DFT results

| Compound | Space group | System | Method | Remark | Result |
|---|---|---|---|---|---|
| Mn$_{7}$Pd$_{9}$ | I4/mmm, #139 | - | r²SCAN | - | average volume per atom 14.8 Å3/atom |
| L12 VPd$_{3}$ (211) | - | - | r²SCAN | - | surface energy γ 1.83 J m⁻² |
| Zr$_{3}$SiO | Cmcm, #63 | - | phonons alone in r2SCAN, at 300 K | - | electron mean free path λ at 300 K (r2SCAN, with any SOC correction) 8.4 nm; electron-phonon resistivity ρ$_{e}$-ph at T = 300 K 33.82 μΩ-cm |
| ZrTa$_{3}$N$_{4}$ | Pm$\bar{3}$m, #221 | - | PBEsol | - | average volume per atom 10.8 Å3/atom |
| Ca$_{2}$Ni(OH)$_{6}$ | P2$_{1}$/c, #14 | - | r2SCAN+U | - | bulk modulus B$_{0}$ 62 GPa |
| SiAsN$_{3}$ | P2$_{1}$, #4 | - | HSE06 | - | computed energy band gap 4.77 eV |
| SnMoO$_{4}$ | I4$_{1}$md, #109 | - | r²SCAN | - | daylight transmittance at a film thickness of 10 nm 95 %; negative of the ratio of the real to the imaginary part of the permittivity at 633 nm 0.00; spectral reflectance at 633 nm 10 %; variation of reflectance R with polarisation at 633 nm 8 points; mean imaginary relative permittivity ε″ due to interband transitions in the 800–2500 nm range 6.0; average 700–1350 nm optical absorption per particle volume for a small spherical nanoparticle in water 11.2 μm² per μm³ |
| B3 beryllium telluride | - | temperature: 600, bands: hse06, carriers: electrons, doping: 19 | AMSET without the carriers' screening of phonons (r2SCAN's bands fitted to HSE06's, with spin-orbit coupling) | - | AMSET electron drift mobility at T = 600 K 116 cm2/V·s; electron drift mobility along the second-best axis at T = 600 K from AMSET 116 cm2/V·s; POP share of the total electron scattering rate at 600 K (pure crystal) 73 %; intrinsic electron–polar-phonon scattering rate at 600 K 28.9 per ps; electron drift mobility μ computed using AMSET at a carrier density of 10¹⁹ cm⁻³ and 600 K 62 cm2/V·s; electrical conductivity σ calculated with AMSET for 10¹⁹ cm⁻³ electron doping at 600 K 100 S/cm |
| InGaN$_{2}$ | Pmc2$_{1}$, #26 | - | r2SCAN with the gap of HSE06, with independent particles | - | largest principal refractive index at 1550 nm 2.47 |
| Be$_{4}$Te$_{3}$Se | P$\bar{4}$m2, #115 | - | r2SCAN+rVV10 | - | G-modulus 46 GPa; E-modulus 111 GPa |
| Cu$_{2}$S (copper(I) sulfide) | P4$_{3}$2$_{1}$2, #96 | (102) slab | r²SCAN | - | IP 4.58 eV |
| Tb$_{2}$CoGa$_{8}$ | P4/mmm, #123 | - | r2SCAN, with independent particles | - | optical constant k of the film at 193 nm 2.39; index of refraction of the film at 193 nm 1.25 |
| Sc$_{4}$ZrN$_{4}$ | I4/m, #87 | - | r²SCAN | - | r2SCAN λ⟨ω²⟩ with spin-orbit correction where applied 588 meV²; logarithmic average phonon frequency ω$_{log}$ in r2SCAN, including any spin-orbit correction 39.1 meV |
| Ba$_{2}$PtAu (001) | Amm2, #38 | - | r²SCAN | - | surface energy γ 0.36 J m⁻² |
| HfTi$_{2}$N$_{2}$ | Immm, #71 | - | r2SCAN+rVV10 | - | plasma frequency anisotropy ω$_{p}$,mid/ω$_{p}$,max along the principal axes 0.83; flat-surface solar absorptance 46 %; daylight transmittance at a film thickness of 10 nm 23 %; negative of the ratio of the real to the imaginary part of the permittivity at 633 nm 0.00; spectral reflectance at 633 nm 50 %; variation of reflectance R with polarisation at 633 nm 5 points |
| HfZrCN | R3m | - | r²SCAN | - | magnetic moment per atom 0.00 μB/atom |
| AgHg2GaTe4 | I-42m | (001) surface | r2SCAN+rVV10 | - | surface energy γ 0.25 J m⁻² |
| Li$_{3}$Cu$_{3}$Ga$_{2}$ | R3m, #160 | - | r²SCAN | - | formation energy -0.21 eV/atom |
| V3Sn | Pm-3n | - | r²SCAN | - | calculated density 7.10 g/cm^3; E$_{hull}$ (compound itself excluded from the hull) -17 meV atom⁻¹; cohesive energy of the solid 4.47 eV/atom; electronic DOS g(E$_{F}$) 0.18 per eV per atom |
| CaBi4O9 | Cmc21 | (100) surface | r²SCAN | - | surface energy γ 0.82 J m⁻² |
| AcBi | Fm$\bar{3}$m, #225 | temperature: 300, mass of: Bi, mass: 121.8 | Boltzmann equation in r2SCAN, with Bi's mass set to 121.8 | - | κ$_{L}$,max/κ$_{L}$,min at 300 K (r²SCAN, BTE, mass of one element modified) 1.00; average phonon linewidth-to-frequency ratio at 300 K from the r2SCAN Boltzmann transport equation with the mass of one element modified 0.60 %; share of κ$_{lat}$ due to interband phonon tunnelling at 300 K (r2SCAN, Boltzmann equation, mass substitution on one element) 0.00 %; Γ$_{4ph}$/Γ$_{total}$ of heat-carrying phonons at 300 K (r2SCAN, BTE, mass of one element changed) 14.0 %; mean free path above which phonons carry half of the heat at 300 K (Boltzmann transport equation, r²SCAN, altered mass for one element) 52.5 nm |
| Sr$_{2}$GaSbO$_{6}$ | I4/m, #87 | - | r²SCAN | - | average volume per atom 12.2 Å3/atom |
| CsBe2(BO3)F2 | R32 | - | r2SCANh | without LO-TO splitting | highest Γ-point phonon frequency 1312 cm-1 |
| GaAlSb$_{2}$ | R3m, #160 | - | Boltzmann equation in r2SCAN+rVV10 | - | relative coherence contribution to the lattice thermal conductivity at 300 K (BTE, r2SCAN) 0.13 %; ratio of largest to smallest principal lattice thermal conductivity at 300 K from the phonon Boltzmann equation at the r²SCAN level 1.08; r2SCAN BTE phonon thermal conductivity κ$_{ph}$ in the direction of poorest heat conduction at 300 K 38.12 W/(m·K); mean relative phonon linewidth at 300 K (dispersion-corrected r2SCAN) 0.4 %; mean κ$_{lat}$ at T = 300 K obtained by solving the phonon Boltzmann equation with r2SCAN force constants 40.16 W/(m·K) |
| MgZnSi2P4 | I-4 | - | r²SCAN | - | average volume per atom 19.9 Å3/atom |
| BiZrO4 | P-1 | - | the Bethe-Salpeter equation for an X-ray absorption spectrum (on r2SCAN's bands) | at one of O's 8 sites | BSE absorption cross-section at the first O K-edge peak 1.40 Mb |
| Ta$_{8}$Ir (01$\bar{1}$2) | R$\bar{3}$, #148 | - | r2SCAN+rVV10 | - | surface energy γ 3.31 J m⁻² |
| NdAg3Te3 | R-3 | - | r²SCAN | - | formation energy -0.69 eV/atom |
| Ruddlesden-Popper Ba$_{2}$ZrO$_{4}$ | I4/mmm, #139 | - | r2SCAN+rVV10 | - | bulk modulus B$_{0}$ 121 GPa |
| BaCuSn$_{2}$ (150) | Cmcm, #63 | - | PBEsol | - | WF 3.55 eV |
| MgIn$_{2}$N$_{2}$ | R$\bar{3}$m, #166 | - | evGW0 from r2SCAN | - | minimum direct band gap (evGW0) 1.09 eV |
| SrV$_{2}$O$_{5}$ | Pmmn, #59 | - | HSE06 | - | computed direct band gap 3.33 eV |